DFT results

1. Nb in Im-3m, Nb vacancy at the 1/2⟨111⟩ screw dislocation, Burgers vector 1/2⟨111⟩, line along ⟨111⟩, one defect per 8.5 Å of line: RPBE on PBEsol geometries (remark: the same calculation in r2SCAN missed its lab check in other metals) binding energy to the dislocation (positive if they attract) 0.51 eV
2. cubic platinum in Fm-3m, no. 225, cobalt replacing platinum at the 60-degree (1/2)⟨110⟩ dislocation, Burgers vector b = 1/2⟨110⟩, ξ = ⟨110⟩, glide on (111), linear defect density of 1 per 8.3 Å: GGA-PBEsol (remark: the same calculation in r2SCAN missed its lab check in other metals) binding energy to the dislocation (positive if they attract) 0.05 eV
3. Si in Fd-3m, Ru on Si's site at the 30° Shockley partial, Burgers vector 1/6⟨112⟩, line along ⟨110⟩, glide plane (111), core structure: glide set, with its core atoms paired along the line, one defect per 15.4 Å of line: dielectric-dependent r2SCAN hybrid on r2SCAN geometries (remark: the same calculation in r2SCAN missed its lab check) binding energy to the dislocation (positive if they attract, charge 0) 0.10 eV
4. hexagonal gallium mononitride in P63mc, no. 186, Y_Ga at an (a+c)-type threading mixed dislocation, b = 1/3⟨11-23⟩, line direction [0001], slip plane (1-100), lowest-energy core found, one defect every 10.4 Å along the line: HSE06 on r2SCAN geometries (remark: the same calculation in r2SCAN missed its lab check in Si; may not be converged with the cell's size; the clean core glided as it trapped holes) binding energy to the dislocation (positive if they attract, Fermi level 1 eV above the valence band) 2.27 eV, binding energy to the dislocation (positive if they attract, Fermi level 2.79 eV above the valence band) 2.27 eV
5. cubic gallium monoarsenide in F-43m, no. 216, Cu interstitial at the Ga-core Lomer dislocation, Burgers vector 1/2⟨110⟩, line along ⟨110⟩, glide plane (001), core structure: 5/7 ring, one defect per 16.0 Å of line: r2SCAN meta-GGA (remark: this method missed its lab check in Si; the clean dislocation would itself be charged; includes the potential of a charged line, which depends on the cell; the crystal between the cell's cores is strongly sheared) binding energy to the dislocation (positive if they attract, charge +1) 0.88 eV
6. cubic carborundum in F-43m, no. 216, Ti_Si at the C-core Lomer edge dislocation, Burgers vector 1/2⟨110⟩, line along ⟨110⟩, glide plane (001), core structure: 5/7 ring, one defect per 12.3 Å of line: r2SCAN meta-GGA (remark: this method missed its lab check in Si; the crystal between the cell's cores is strongly sheared) binding energy to the dislocation (positive if they attract, charge 0) 1.31 eV
7. AlN in P63mc, Ge on Al's site at the threading edge (a-type) dislocation, Burgers vector 1/3⟨11-20⟩, line along [0001], glide plane (1-100), core structure: 4 ring, one defect per 10.0 Å of line: r2SCAN meta-GGA (remark: this method missed its lab check in Si; the clean core has a lower form, which was corrected for; the core shifts or is rebuilt, so it depends on the defects' spacing) binding energy to the dislocation (positive if they attract, Fermi level at mid-gap, charge -1 at the core and +1 in the bulk) 1.32 eV, binding energy to the dislocation (positive if they attract, charge +1) 0.30 eV, binding energy to the dislocation (positive if they attract, charge 0) 3.01 eV, binding energy to the dislocation (positive if they attract, charge -1) 4.72 eV
8. cubic indium monophosphide in F-43m, no. 216, copper on the indium sublattice at the In-core 30° Shockley partial dislocation, Burgers vector 1/6⟨112⟩, line along ⟨110⟩, glide plane (111), core structure: glide set, with its core atoms paired along the line, one defect per 16.7 Å of line: r2SCAN meta-GGA (remark: this method missed its lab check in Si) binding energy to the dislocation (positive if they attract, Fermi level 0.56 eV above the valence band) 1.49 eV, binding energy to the dislocation (positive if they attract, Fermi level 1.01 eV above the valence band) 0.59 eV
9. cubic elemental tantalum in Im-3m, no. 229, Mn_Ta at a ⟨100⟩-type edge dislocation, b = ⟨100⟩, line direction ⟨011⟩, slip plane (011), defect spacing of 9.3 Å along the line: GGA-PBEsol (remark: the same calculation in r2SCAN missed its lab check) binding energy to the dislocation (positive if they attract) 1.51 eV
10. cubic germanium in Fd-3m, no. 227, palladium interstitial at the 30° Shockley partial, Burgers vector 1/6⟨112⟩, line along ⟨110⟩, glide plane (111), core structure: glide set, with its core atoms paired along the line, one defect per 16.1 Å of line: dielectric-dependent r2SCAN hybrid on r2SCAN geometries (remark: the same calculation in r2SCAN missed its lab check in Si; an electronic state is unsure) binding energy to the dislocation (positive if they attract, charge 0) 0.78 eV
11. cubic aluminium arsenide in F-43m, no. 216, Zn interstitial at the Al-core 90° Shockley partial dislocation, Burgers vector 1/6⟨112⟩, line along ⟨110⟩, glide plane (111), core structure: glide set, with the double-period reconstruction, one defect per 16.1 Å of line: HSE06 on r2SCAN geometries (remark: the same calculation in r2SCAN missed its lab check in Si) binding energy to the dislocation (positive if they attract, charge 0) 1.24 eV
12. cubic metallic silver in Fm-3m, no. 225, W_Ag at the 1/2⟨110⟩ edge dislocation, Burgers vector b = 1/2⟨110⟩, ξ = ⟨112⟩, glide on (111), linear defect density of 1 per 9.9 Å: r2SCAN on PBEsol geometries (remark: this method missed its lab check; only the best place tried, as it's hardly bound or is repelled) binding energy to the dislocation (positive if they attract) -0.02 eV
13. cubic aluminium in Fm-3m, no. 225, indium replacing aluminum at the 60-degree (1/2)⟨110⟩ dislocation, Burgers vector b = 1/2⟨110⟩, ξ = ⟨110⟩, glide on (111), linear defect density of 1 per 8.5 Å: r2SCAN on PBEsol geometries (remark: this method missed its lab check) binding energy to the dislocation (positive if they attract) 0.41 eV
14. hexagonal zinc monoxide in P63mc, no. 186, Na_Zn at an (a+c)-type threading mixed dislocation, b = 1/3⟨11-23⟩, line direction [0001], slip plane (1-100), lowest-energy core found, one defect every 10.4 Å along the line: r2SCAN meta-GGA (remark: this method missed its lab check in Si; may not be converged with the cell's size) binding energy to the dislocation (positive if they attract, charge -1) 0.70 eV
15. cubic gallium monophosphide in F-43m, no. 216, Li interstitial at the P-core Lomer dislocation, Burgers vector 1/2⟨110⟩, line along ⟨110⟩, glide plane (001), core structure: 5/7 ring, one defect per 15.4 Å of line: HSE06 on r2SCAN geometries (remark: the same calculation in r2SCAN missed its lab check in Si; may be much too strong, as the cell's other dislocations add to the shear; the core shifts or is rebuilt, so it depends on the defects' spacing; includes the potential of a charged line, which depends on the cell; the crystal between the cell's cores is strongly sheared) binding energy to the dislocation (positive if they attract, Fermi level 0.37 eV above the valence band) -0.08 eV, binding energy to the dislocation (positive if they attract, Fermi level 1.59 eV above the valence band) 0.93 eV
16. cubic gold in Fm-3m, no. 225, zinc replacing gold at the 60-degree (1/2)⟨110⟩ dislocation, Burgers vector b = 1/2⟨110⟩, ξ = ⟨110⟩, glide on (111), linear defect density of 1 per 8.7 Å: GGA-PBEsol (remark: the same calculation in r2SCAN missed its lab check in other metals) binding energy to the dislocation (positive if they attract) 0.11 eV